First-principles data

A (10-10) slab of hexagonal YCuZn (P-62m) (6.1 Å thin film) was studied in r2SCAN, where its avg. NN distance r_NN equals 2.637 Å, its slab thickness between the outermost nuclei equals 4.757 Å and its minimum interatomic distance equals 2.539 Å.

A (001) slab of orthorhombic NbRhNi2 (Pmmn) (9.2 Å thin film) was studied in r2SCAN, where its avg. NN distance r_NN equals 2.551 Å, its slab thickness between the outermost nuclei equals 7.416 Å and its minimum interatomic distance equals 2.518 Å.

A (11-20) slab of hexagonal LuAgSn (P63mc) (9.2 Å thin film) was studied in r2SCAN, where its avg. NN distance r_NN equals 2.800 Å, its slab thickness between the outermost nuclei equals 7.311 Å and its minimum interatomic distance equals 2.715 Å.

Within r2SCAN, a (110) slab of tetragonal YInBi2 (P4/mmm) (5.9 Å thin film) is found to have an avg. NN distance r_NN of 3.198 Å, a slab thickness between the outermost nuclei of 3.345 Å and a minimum interatomic distance of 3.129 Å.

A (11-20) slab of trigonal ordered Sr0.5Ca0.5AuSn (P-3m1) (9.6 Å thin film) was studied in PBEsol, where its avg. NN distance r_NN equals 2.879 Å, its slab thickness between the outermost nuclei equals 7.658 Å and its minimum interatomic distance equals 2.696 Å.

Within r2SCAN, a (100) slab of tetragonal TaMo3 (P4/nmm) (9.5 Å thin film) is found to have an avg. NN distance r_NN of 2.617 Å, a slab thickness between the outermost nuclei of 7.994 Å and a minimum interatomic distance of 2.499 Å.

Within HSE06, a (001) slab of monoclinic Ba2MgO3 (C2/c) (6.2 Å thin film) is found to have an avg. NN distance r_NN of 2.128 Å, a slab thickness between the outermost nuclei of 4.901 Å and a minimum interatomic distance of 1.940 Å.

A (110) slab of tetragonal Ca3Pd2Au (P4/mmm) (4.9 Å thin film) was studied in r2SCAN, where its avg. NN distance r_NN equals 2.828 Å, its slab thickness between the outermost nuclei equals 2.774 Å and its minimum interatomic distance equals 2.796 Å.

A (110) slab of tetragonal Ta3W4Mo (P4/mmm) (4.5 Å thin film) was studied in r2SCAN, where its avg. NN distance r_NN equals 2.629 Å, its slab thickness between the outermost nuclei equals 2.199 Å and its minimum interatomic distance equals 2.555 Å.

The (100) surface of BaPdP (I41md) (10.9 Å film) was studied in r2SCAN, where its avg. NN distance r_NN equals 2.678 Å, its slab thickness between the outermost nuclei equals 9.169 Å and its minimum interatomic distance equals 2.351 Å.

Within r2SCAN, the (001) surface of TiSiGe (P2/c) (6.3 Å film) is found to have an avg. NN distance r_NN of 2.469 Å, a slab thickness between the outermost nuclei of 6.177 Å and a minimum interatomic distance of 2.357 Å.

A (100) slab of orthorhombic HfSi2C3 (Imm2) (4.8 Å thin film) was studied in HSE06, where its avg. NN distance r_NN equals 1.882 Å, its slab thickness between the outermost nuclei equals 3.564 Å and its minimum interatomic distance equals 1.803 Å.